First-principles data

compound, space group, system, functional, remark, result
monoclinic BiInSb2Te6, Cm, -, PBE+D3(BJ), doubtful, density of states within about 0.2 eV of the Fermi energy 0.071 states/eV per atom
trigonal SnGe7Si4, P3m1, "neutral vacancy on the Ge sublattice (site 2 of 7), 36-atom cell, from the pure elements", BLYP, doubtful: it includes the strain energy of another functional's geometry, ΔEf -0.35 eV